{"compound": "BiTe2", "space_group": "C2/m", "method": "r²SCAN+SOC", "remark": "The undoped crystal's own electrons and holes change the coefficient by 10 μV/K or more up to 10¹⁹ per cm³ at 300 K, up to 10¹⁹ at 600 K and up to 10²⁰ at 900 K, and the second set's often at heavier doping and lower temperature too. Those values hang on the gap, and on giving electrons and holes the same relaxation time. r2SCAN usually makes a gap too narrow. HSE06 gives these bands a gap of 0.15 eV", "electrical conductivity per relaxation time σ/τ of the undoped material in its most conductive direction at 300 K [×10¹⁸ per Ω m s]": 0.91, "electrical conductivity per relaxation time σ/τ of the undoped material in its most conductive direction at 600 K [×10¹⁸ per Ω m s]": 3.6, "electrical conductivity per relaxation time σ/τ of the undoped material in its most conductive direction at 900 K [×10¹⁸ per Ω m s]": 8.0, "electrical conductivity divided by relaxation time (undoped, second-best conducting axis, 300 K) [×10¹⁸ per Ω m s]": 0.38, "electrical conductivity divided by relaxation time (undoped, second-best conducting axis, 600 K) [×10¹⁸ per Ω m s]": 1.9, "electrical conductivity divided by relaxation time (undoped, second-best conducting axis, 900 K) [×10¹⁸ per Ω m s]": 5.1}
{"compound": "SrAg2GeSe4", "space_group": "I222", "method": "r²SCAN+SOC", "remark": "The undoped crystal's own electrons and holes change the coefficient by 10 μV/K or more up to 10¹⁹ per cm³ at 600 K and up to 10¹⁹ at 900 K, and the second set's often at heavier doping and lower temperature too. Those values hang on the gap, and on giving electrons and holes the same relaxation time. r2SCAN usually makes a gap too narrow. HSE06 gives these bands a gap of 0.73 eV", "relaxation-time-normalized electrical conductivity of the undoped crystal parallel to the c axis at 300 K [×10¹⁸ per Ω m s]": 0.0043, "relaxation-time-normalized electrical conductivity of the undoped crystal parallel to the c axis at 600 K [×10¹⁸ per Ω m s]": 0.16, "relaxation-time-normalized electrical conductivity of the undoped crystal parallel to the c axis at 900 K [×10¹⁸ per Ω m s]": 0.66}
{"compound": "zinc tin telluride Zn2SnTe4", "space_group": "P-42m", "method": "r²SCAN+SOC", "remark": "The undoped crystal's own electrons and holes change the coefficient by 10 μV/K or more up to 10¹⁹ per cm³ at 300 K, up to 10²⁰ at 600 K and up to 10²⁰ at 900 K, and the second set's often at heavier doping and lower temperature too. Those values, of which some even have their sign reversed, hang on the gap, and on giving electrons and holes the same relaxation time. r2SCAN usually makes a gap too narrow. HSE06 gives these bands a gap of 0.19 eV", "σa/τ (undoped, 300 K) [×10¹⁸ per Ω m s]": 0.56, "σa/τ (undoped, 600 K) [×10¹⁸ per Ω m s]": 2.4, "σa/τ (undoped, 900 K) [×10¹⁸ per Ω m s]": 5.1, "relaxation-time-normalized electrical conductivity of the undoped crystal parallel to the c axis at 300 K [×10¹⁸ per Ω m s]": 0.65, "relaxation-time-normalized electrical conductivity of the undoped crystal parallel to the c axis at 600 K [×10¹⁸ per Ω m s]": 2.3, "relaxation-time-normalized electrical conductivity of the undoped crystal parallel to the c axis at 900 K [×10¹⁸ per Ω m s]": 4.6}
{"compound": "Sn2P2Se6", "space_group": "P21/c", "method": "HSE06+SOC", "σ/τ (undoped, 900 K) [×10¹⁸ per Ω m s]": 0.00039}
{"compound": "CuInS2", "space_group": "Pna21", "method": "r²SCAN+SOC", "remark": "The undoped crystal's own electrons and holes change the coefficient by 10 μV/K or more up to 10¹⁹ per cm³ at 600 K and up to 10²⁰ at 900 K, and the second set's often at heavier doping and lower temperature too. Those values, of which some even have their sign reversed, hang on the gap, and on giving electrons and holes the same relaxation time. r2SCAN usually makes a gap too narrow. HSE06 gives these bands a gap of 1.21 eV", "σ/τ (undoped, 300 K) [×10¹⁸ per Ω m s]": 0.0011, "σ/τ (undoped, 600 K) [×10¹⁸ per Ω m s]": 0.12, "σ/τ (undoped, 900 K) [×10¹⁸ per Ω m s]": 0.71}
{"compound": "cobalt arsenide CoAs2", "space_group": "Pnnm", "method": "r²SCAN+SOC", "remark": "The undoped crystal's own electrons and holes change the coefficient by 10 μV/K or more up to 10²¹ per cm³ at 300 K, up to 10²¹ at 600 K and up to 10²¹ at 900 K, and the second set's often at heavier doping and lower temperature too. Those values, of which some even have their sign reversed, hang on the overlap, and on giving electrons and holes the same relaxation time. r2SCAN can close a real gap. HSE06 gives these bands no gap", "σ/τ (undoped, 300 K) [×10¹⁸ per Ω m s]": 200, "σ/τ (undoped, 600 K) [×10¹⁸ per Ω m s]": 200, "σ/τ (undoped, 900 K) [×10¹⁸ per Ω m s]": 200}
{"compound": "silver zinc indium sulfide Ag2ZnIn2S5", "space_group": "Cm", "method": "HSE06+SOC", "σ/τ (undoped, 900 K) [×10¹⁸ per Ω m s]": 0.0026}
{"compound": "Hg5Te4Se", "space_group": "R3m", "method": "HSE06+SOC", "σ/τ (undoped, 300 K) [×10¹⁸ per Ω m s]": 0.59, "σ/τ (undoped, 600 K) [×10¹⁸ per Ω m s]": 1.6, "σ/τ (undoped, 900 K) [×10¹⁸ per Ω m s]": 2.9}
{"compound": "gallium aluminum phosphide GaAl2P3", "space_group": "Cc", "method": "r²SCAN+SOC", "σ/τ (undoped, 900 K) [×10¹⁸ per Ω m s]": 9.9e-05}
{"compound": "sodium zirconium selenide Na2ZrSe3", "space_group": "C2/m", "method": "r²SCAN+SOC", "electrical conductivity per relaxation time σ/τ of the undoped material in its most conductive direction at 900 K [×10¹⁸ per Ω m s]": 0.00061, "electrical conductivity divided by relaxation time (undoped, second-best conducting axis, 900 K) [×10¹⁸ per Ω m s]": 0.00047, "electrical conductivity divided by relaxation time (undoped, third-best conducting axis, 900 K) [×10¹⁸ per Ω m s]": 0.00021}
{"compound": "silver mercury aluminum sulfide AgHg2AlS4", "space_group": "I-42m", "method": "HSE06+SOC", "σ/τ (undoped, 900 K) [×10¹⁸ per Ω m s]": 0.00086}
{"compound": "irarsite (IrAsS)", "space_group": "P213", "method": "r²SCAN+SOC", "σ/τ (undoped, 900 K) [×10¹⁸ per Ω m s]": 0.00012}
{"compound": "NiSiTe", "space_group": "Pca21", "method": "HSE06+SOC", "σa/τ (undoped, 300 K) [×10¹⁸ per Ω m s]": 53, "σa/τ (undoped, 600 K) [×10¹⁸ per Ω m s]": 57, "σa/τ (undoped, 900 K) [×10¹⁸ per Ω m s]": 62, "undoped conductivity σ along lattice vector b divided by scattering time τ at 300 K [×10¹⁸ per Ω m s]": 40, "undoped conductivity σ along lattice vector b divided by scattering time τ at 600 K [×10¹⁸ per Ω m s]": 44, "undoped conductivity σ along lattice vector b divided by scattering time τ at 900 K [×10¹⁸ per Ω m s]": 50}
{"compound": "lanthanum copper antimonide La3Cu3Sb4", "space_group": "I-43d", "method": "HSE06+SOC", "σ/τ (undoped, 300 K) [×10¹⁸ per Ω m s]": 0.0012, "σ/τ (undoped, 600 K) [×10¹⁸ per Ω m s]": 0.14, "σ/τ (undoped, 900 K) [×10¹⁸ per Ω m s]": 0.86}
{"compound": "Cd5TeS4", "space_group": "I-4m2", "method": "r²SCAN+SOC", "remark": "The undoped crystal's own electrons and holes change the coefficient by 10 μV/K or more up to 10¹⁸ per cm³ at 900 K, and the second set's often at heavier doping and lower temperature too. Those values hang on the gap, and on giving electrons and holes the same relaxation time. r2SCAN usually makes a gap too narrow. HSE06 gives these bands a gap of 1.21 eV", "σa/τ (undoped, 600 K) [×10¹⁸ per Ω m s]": 0.0020, "σa/τ (undoped, 900 K) [×10¹⁸ per Ω m s]": 0.052, "relaxation-time-normalized electrical conductivity of the undoped crystal parallel to the c axis at 600 K [×10¹⁸ per Ω m s]": 0.0016, "relaxation-time-normalized electrical conductivity of the undoped crystal parallel to the c axis at 900 K [×10¹⁸ per Ω m s]": 0.040}
{"compound": "barium tin oxide BaSnO2", "space_group": "P21/c", "method": "r²SCAN+SOC", "σ/τ (undoped, 900 K) [×10¹⁸ per Ω m s]": 0.00010}
{"compound": "In6Se7", "space_group": "P21/m", "method": "HSE06+SOC", "electrical conductivity per relaxation time σ/τ of the undoped material in its most conductive direction at 300 K [×10¹⁸ per Ω m s]": 0.0028, "electrical conductivity per relaxation time σ/τ of the undoped material in its most conductive direction at 600 K [×10¹⁸ per Ω m s]": 0.15, "electrical conductivity per relaxation time σ/τ of the undoped material in its most conductive direction at 900 K [×10¹⁸ per Ω m s]": 0.76, "electrical conductivity divided by relaxation time (undoped, second-best conducting axis, 300 K) [×10¹⁸ per Ω m s]": 0.0027, "electrical conductivity divided by relaxation time (undoped, second-best conducting axis, 600 K) [×10¹⁸ per Ω m s]": 0.14, "electrical conductivity divided by relaxation time (undoped, second-best conducting axis, 900 K) [×10¹⁸ per Ω m s]": 0.70}
{"compound": "silver scandium selenide AgScSe2", "space_group": "P-3m1", "method": "HSE06+SOC", "σ/τ (undoped, 900 K) [×10¹⁸ per Ω m s]": 0.0015}
{"compound": "indium arsenide InAs", "method": "r²SCAN+SOC", "remark": "The undoped crystal's own electrons and holes change the coefficient by 10 μV/K or more up to 10¹⁹ per cm³ at 300 K, up to 10¹⁹ at 600 K and up to 10²⁰ at 900 K, and the second set's often at heavier doping and lower temperature too. Those values, of which some even have their sign reversed, hang on the gap, and on giving electrons and holes the same relaxation time. r2SCAN usually makes a gap too narrow. HSE06 gives these bands a gap of 0.32 eV", "σ/τ (undoped, 300 K) [×10¹⁸ per Ω m s]": 0.24, "σ/τ (undoped, 600 K) [×10¹⁸ per Ω m s]": 0.79, "σ/τ (undoped, 900 K) [×10¹⁸ per Ω m s]": 1.6}
{"compound": "strontium indium arsenide SrInAs", "space_group": "Pnma", "method": "r²SCAN+SOC", "remark": "The undoped crystal's own electrons and holes change the coefficient by 10 μV/K or more up to 10²⁰ per cm³ at 300 K, up to 10²⁰ at 600 K and up to 10²⁰ at 900 K, and the second set's often at heavier doping and lower temperature too. Those values, of which some even have their sign reversed, hang on the overlap, and on giving electrons and holes the same relaxation time. r2SCAN can close a real gap. HSE06 gives these bands no gap", "relaxation-time-normalized electrical conductivity of the undoped crystal parallel to the c axis at 300 K [×10¹⁸ per Ω m s]": 29, "relaxation-time-normalized electrical conductivity of the undoped crystal parallel to the c axis at 600 K [×10¹⁸ per Ω m s]": 33, "relaxation-time-normalized electrical conductivity of the undoped crystal parallel to the c axis at 900 K [×10¹⁸ per Ω m s]": 37}
{"compound": "iridium tantalum oxide IrTaO4", "space_group": "I41md", "method": "r²SCAN+SOC", "remark": "The undoped crystal's own electrons and holes change the coefficient by 10 μV/K or more up to 10¹⁸ per cm³ at 900 K, and the second set's often at heavier doping and lower temperature too. Those values hang on the gap, and on giving electrons and holes the same relaxation time. r2SCAN usually makes a gap too narrow. HSE06 gives these bands a gap of 2.34 eV", "σa/τ (undoped, 600 K) [×10¹⁸ per Ω m s]": 5.6e-05, "σa/τ (undoped, 900 K) [×10¹⁸ per Ω m s]": 0.0054, "relaxation-time-normalized electrical conductivity of the undoped crystal parallel to the c axis at 600 K [×10¹⁸ per Ω m s]": 8e-05, "relaxation-time-normalized electrical conductivity of the undoped crystal parallel to the c axis at 900 K [×10¹⁸ per Ω m s]": 0.0074}
{"compound": "gallium aluminum antimonide GaAlSb2", "space_group": "I-42d", "method": "r²SCAN+SOC", "remark": "The undoped crystal's own electrons and holes change the coefficient by 10 μV/K or more up to 10¹⁸ per cm³ at 900 K, and the second set's often at heavier doping and lower temperature too. Those values hang on the gap, and on giving electrons and holes the same relaxation time. r2SCAN usually makes a gap too narrow. HSE06 gives these bands a gap of 1.23 eV", "σ/τ (undoped, 600 K) [×10¹⁸ per Ω m s]": 0.0010, "σ/τ (undoped, 900 K) [×10¹⁸ per Ω m s]": 0.040}
{"compound": "Ge4TeSe3", "space_group": "Pmn21", "method": "r²SCAN+SOC", "remark": "The undoped crystal's own electrons and holes change the coefficient by 10 μV/K or more up to 10¹⁸ per cm³ at 600 K and up to 10¹⁹ at 900 K, and the second set's often at heavier doping and lower temperature too. Those values hang on the gap, and on giving electrons and holes the same relaxation time. r2SCAN usually makes a gap too narrow. HSE06 gives these bands a gap of 0.81 eV", "relaxation-time-normalized electrical conductivity of the undoped crystal parallel to the c axis at 300 K [×10¹⁸ per Ω m s]": 5.2e-06, "relaxation-time-normalized electrical conductivity of the undoped crystal parallel to the c axis at 600 K [×10¹⁸ per Ω m s]": 0.0087, "relaxation-time-normalized electrical conductivity of the undoped crystal parallel to the c axis at 900 K [×10¹⁸ per Ω m s]": 0.16}
{"compound": "sulvanite Cu3NbTe4", "method": "r²SCAN+SOC", "remark": "The undoped crystal's own electrons and holes change the coefficient by 10 μV/K or more up to 10¹⁸ per cm³ at 900 K, and the second set's often at heavier doping and lower temperature too. Those values hang on the gap, and on giving electrons and holes the same relaxation time. r2SCAN usually makes a gap too narrow. HSE06 gives these bands a gap of 1.41 eV", "σ/τ (undoped, 600 K) [×10¹⁸ per Ω m s]": 0.00053, "σ/τ (undoped, 900 K) [×10¹⁸ per Ω m s]": 0.024}
{"compound": "magnesium cadmium oxide MgCd3O4", "space_group": "Cmmm", "method": "r²SCAN+SOC", "remark": "The undoped crystal's own electrons and holes change the coefficient by 10 μV/K or more up to 10¹⁸ per cm³ at 600 K and up to 10¹⁹ at 900 K, and the second set's often at heavier doping and lower temperature too. Those values, of which some even have their sign reversed, hang on the gap, and on giving electrons and holes the same relaxation time. r2SCAN usually makes a gap too narrow. HSE06 gives these bands a gap of 1.33 eV", "σ/τ (undoped, 300 K) [×10¹⁸ per Ω m s]": 0.00014, "σ/τ (undoped, 600 K) [×10¹⁸ per Ω m s]": 0.065, "σ/τ (undoped, 900 K) [×10¹⁸ per Ω m s]": 0.61}
{"compound": "rhodium uranium oxide Rh2UO6", "space_group": "P42/mnm", "method": "r²SCAN+SOC", "remark": "The undoped crystal's own electrons and holes change the coefficient by 10 μV/K or more up to 10¹⁹ per cm³ at 600 K and up to 10²⁰ at 900 K, and the second set's often at heavier doping and lower temperature too. Those values hang on the gap, and on giving electrons and holes the same relaxation time. r2SCAN usually makes a gap too narrow. HSE06 gives these bands a gap of 1.95 eV", "σ/τ (undoped, 300 K) [×10¹⁸ per Ω m s]": 0.00072, "σ/τ (undoped, 600 K) [×10¹⁸ per Ω m s]": 0.19, "σ/τ (undoped, 900 K) [×10¹⁸ per Ω m s]": 1.2}
{"compound": "Cu3TaTe3Se", "space_group": "R3m", "method": "HSE06+SOC", "σa/τ (undoped, 900 K) [×10¹⁸ per Ω m s]": 0.00041, "relaxation-time-normalized electrical conductivity of the undoped crystal parallel to the c axis at 900 K [×10¹⁸ per Ω m s]": 0.00034}
{"compound": "ε-InSe", "space_group": "P-6m2", "method": "r²SCAN+SOC", "remark": "The undoped crystal's own electrons and holes change the coefficient by 10 μV/K or more up to 10¹⁸ per cm³ at 900 K, and the second set's often at heavier doping and lower temperature too. Those values hang on the gap, and on giving electrons and holes the same relaxation time. r2SCAN usually makes a gap too narrow. HSE06 gives these bands a gap of 1.13 eV", "σa/τ (undoped, 600 K) [×10¹⁸ per Ω m s]": 0.00083, "σa/τ (undoped, 900 K) [×10¹⁸ per Ω m s]": 0.021, "relaxation-time-normalized electrical conductivity of the undoped crystal parallel to the c axis at 600 K [×10¹⁸ per Ω m s]": 0.0019, "relaxation-time-normalized electrical conductivity of the undoped crystal parallel to the c axis at 900 K [×10¹⁸ per Ω m s]": 0.044}
{"compound": "La6Ge3S14", "space_group": "P3", "method": "HSE06+SOC", "σ/τ (undoped, 900 K) [×10¹⁸ per Ω m s]": 4.4e-05}
{"compound": "Pd2OF2", "space_group": "I41/amd", "method": "r²SCAN+SOC", "remark": "The undoped crystal's own electrons and holes change the coefficient by 10 μV/K or more up to 10¹⁹ per cm³ at 900 K, and the second set's often at heavier doping and lower temperature too. Those values, of which some even have their sign reversed, hang on the gap, and on giving electrons and holes the same relaxation time. r2SCAN usually makes a gap too narrow. HSE06 gives these bands a gap of 2.87 eV; The holes are so heavy that they may hop rather than move in bands, which the calculation assumes", "σ/τ (undoped, 600 K) [×10¹⁸ per Ω m s]": 0.00023, "σ/τ (undoped, 900 K) [×10¹⁸ per Ω m s]": 0.017}
{"compound": "PtGeSe4", "space_group": "C2/m", "method": "HSE06+SOC", "electrical conductivity per relaxation time σ/τ of the undoped material in its most conductive direction at 600 K [×10¹⁸ per Ω m s]": 0.0014, "electrical conductivity per relaxation time σ/τ of the undoped material in its most conductive direction at 900 K [×10¹⁸ per Ω m s]": 0.050, "electrical conductivity divided by relaxation time (undoped, second-best conducting axis, 600 K) [×10¹⁸ per Ω m s]": 0.00065, "electrical conductivity divided by relaxation time (undoped, second-best conducting axis, 900 K) [×10¹⁸ per Ω m s]": 0.026, "electrical conductivity divided by relaxation time (undoped, third-best conducting axis, 600 K) [×10¹⁸ per Ω m s]": 0.00049, "electrical conductivity divided by relaxation time (undoped, third-best conducting axis, 900 K) [×10¹⁸ per Ω m s]": 0.023}
{"compound": "iridium tin boride Ir6Sn5B2", "space_group": "P-62m", "method": "r²SCAN+SOC", "remark": "The undoped crystal's own electrons and holes change the coefficient by 10 μV/K or more up to 10²¹ per cm³ at 300 K, up to 10²¹ at 600 K and up to 10²¹ at 900 K, and the second set's often at heavier doping and lower temperature too. Those values, of which some even have their sign reversed, hang on the overlap, and on giving electrons and holes the same relaxation time. r2SCAN can close a real gap. HSE06 gives these bands no gap", "σ/τ (undoped, 300 K) [×10¹⁸ per Ω m s]": 170, "σ/τ (undoped, 600 K) [×10¹⁸ per Ω m s]": 170, "σ/τ (undoped, 900 K) [×10¹⁸ per Ω m s]": 180}